- CoBaF4 (Cc): r2SCAN+U nearest neighbours (Co–F) 1.99 Å, nearest neighbours (Ba–F) 2.63 Å
- Ga2ZnGeN4 (I-42m), Ga-on-Zn antisite, chemical potentials set by the host's decomposition products: r2SCAN with HSE06 band edges formation energy with Fermi level in mid gap -0.26 eV